First-principles data

transition-state theory on rev-vdW-DF2//r2SCAN+rVV10 gives the reaction WCl4* + H2 → WHCl3* + HCl on amorphous Al2O3 with 7.2 OH per nm² plus the O-WCl4* groups left by O-H* + WCl5 → O-WCl4* + HCl (1.11 nm² cell, gas at 10 Pa) (remark: not checked against measurements; one patch of a glass that a learned potential made; the precursor's own reaction is doubtful; the slab has a lower form) an Arrhenius activation energy for reaction from the adsorbed state (250 °C) of 0.91 eV, a log10 k_fwd (k_fwd in s⁻¹, adsorbed reactant) at 250 °C of 2.9, a log10(k_rev/s⁻¹) at 250 °C of 8.4, an Ea,des of the gaseous product at 250 °C (Arrhenius) of 0.38 eV, a log10 k_des (k_des in s⁻¹) for the gaseous product at 250 °C of 11.6 and a log10 of the reaction probability per impingement at T = 250 °C of -12.7.
transition-state theory on r2SCAN+rVV10 gives the reaction HfCp(NMe2)3 → C11H22HfN3* + H* (by C-H scission; HfCp(NMe2)3 = (cyclopentadienyl)tris(dimethylamido)hafnium) at a full inhibitor layer of 2,2,6,6-tetramethyl-3,5-heptanedione (enol) (bound by Hthd → C11H19O2* + ½ H2; 1.9 per nm²) on bare Ru(0001) (1.57 nm² cell, gas at 10 Pa) (remark: not checked against measurements; with estimated vibrations) an Arrhenius activation energy for reaction from the adsorbed state (250 °C) of 1.91 eV, a log10 of the forward prefactor in s⁻¹ at 250 °C, with the adsorbed state as the initial state of 8.4, a log10 k_fwd (k_fwd in s⁻¹, adsorbed reactant) at 250 °C of -10.0 and a log10 of the reaction probability per impingement at T = 250 °C of -23.4.
transition-state theory on optB88-vdW//r2SCAN+rVV10 gives the reaction O-H* + MoO2Br2 → O-MoO2Br* + HBr on β-Si3N4(0001) with 6.0 × 10¹⁴ cm⁻² OH and 6.0 × 10¹⁴ cm⁻² NH (1.50 nm² cell, gas at 10 Pa) (remark: r2SCAN+rVV10 missed its lab check on sticking probabilities; the slab has a lower form) an Arrhenius activation energy for reaction from the adsorbed state (250 °C) of 0.87 eV, a log10 k_fwd (k_fwd in s⁻¹, adsorbed reactant) at 250 °C of 5.2, a log10(k_rev/s⁻¹) at 250 °C of 9.0 and a log10 of the reaction probability per impingement at T = 250 °C of -5.6.
transition-state theory on ωB97M-V//r2SCAN+rVV10 predicts that the reaction [C5H7O2]* + HfCp(NMe2)3 → NMe2* + [C5H7O2]Hf(C5H5)(NMe2)2* (HfCp(NMe2)3 = (cyclopentadienyl)tris(dimethylamido)hafnium) at a full inhibitor layer of acetylacetone (enol) (bound by Hacac + OH* → C5H7O2* + H2O; 3.3 per nm²) on a-HfO2 (6.7 OH/nm²) (1.19 nm² cell, gas at 10 Pa) (remark: not checked against measurements; a higher saddle may lie on the way; from a constrained structure, not a true saddle; one patch of a glass that a learned potential made; with estimated vibrations) has an Arrhenius activation energy for reaction from the adsorbed state (250 °C) of 2.08 eV, a log10 k_fwd (k_fwd in s⁻¹, adsorbed reactant) at 250 °C of -11.9, a log10(k_rev/s⁻¹) at 250 °C of 3.4 and a log₁₀ of the forward reaction rate per surface site (s⁻¹) at 250 °C, back reaction ignored of -19.6.
transition-state theory on optB88-vdW//r2SCAN+rVV10 gives the reaction N-H* + HfCl4 → N-HfCl3* + HCl on NH2-terminated α-cristobalite SiO2(101) (4.9 NH2/nm²) (1.63 nm² cell, gas at 10 Pa) (remark: r2SCAN+rVV10 missed its lab check on sticking probabilities; the slab has a lower form; the surface is metastable, as it has a lower form) an Arrhenius activation energy for reaction from the adsorbed state (250 °C) of 1.07 eV, a log10 k_fwd (k_fwd in s⁻¹, adsorbed reactant) at 250 °C of 1.3, a log10(k_rev/s⁻¹) at 250 °C of 11.5 and a log10 of the reaction probability per impingement at T = 250 °C of -1.3.
transition-state theory on r2SCAN+rVV10 gives the reaction O-H* + Hf(MeCp)2Me(OMe) → O-Hf(MeCp)2Me* + MeOH (Hf(MeCp)2Me(OMe) = methoxo(methyl)bis(methylcyclopentadienyl)hafnium) on a-TiO2 (4.1 OH/nm²) (1.46 nm² cell, gas at 10 Pa) (remark: this method missed its lab check on sticking probabilities; one patch of a glass that a learned potential made; with estimated vibrations) an Arrhenius activation energy for reaction from the adsorbed state (250 °C) of 0.46 eV, a log10 of the forward prefactor in s⁻¹ at 250 °C, with the adsorbed state as the initial state of 14.5, a log10 k_fwd (k_fwd in s⁻¹, adsorbed reactant) at 250 °C of 10.1, a log10(k_rev/s⁻¹) at 250 °C of 9.5 and a log10 of the reaction probability per impingement at T = 250 °C of 0.0.
transition-state theory on r2SCAN+rVV10 gives the reaction MoF6 → MoF5* + F* at a full inhibitor layer of butanethiol (bound by BuSH → C4H9* + S* + ½ H2; 2.7 per nm²) on clean (110) facet of W (1.48 nm² cell, gas at 10 Pa) (remark: not checked against measurements; a higher saddle may lie on the way; an unconfirmed saddle; its electronic state is in doubt; the inhibitors move aside, over an unknown barrier; with estimated vibrations) an Arrhenius activation energy for reaction from the adsorbed state (400 °C) of 0.26 eV, a log10 of the forward prefactor in s⁻¹ at 400 °C, with the adsorbed state as the initial state of 13.2, a log10 k_fwd (k_fwd in s⁻¹, adsorbed reactant) at 400 °C of 11.3, a log10(k_rev/s⁻¹) at 400 °C of 10.0 and a log₁₀ of the forward reaction rate per surface site (s⁻¹) at 400 °C, back reaction ignored of 4.1.
transition-state theory on optB88-vdW//r2SCAN+rVV10 gives the reaction [C4H9S]* + AlCl3 → Cl* + [C4H9S]AlCl2 at a full inhibitor layer of butanethiol (bound by BuSH → C4H9S* + ½ H2; 6.1 per nm²) on bare Cu(111) (1.48 nm² cell, gas at 10 Pa) (remark: not checked against measurements; with estimated vibrations) an Arrhenius activation energy for reaction from the adsorbed state (250 °C) of 2.16 eV, a log10 k_fwd (k_fwd in s⁻¹, adsorbed reactant) at 250 °C of -8.1, a log10(k_rev/s⁻¹) at 250 °C of 11.8 and a log10 of the reaction probability per impingement at T = 250 °C of -20.2.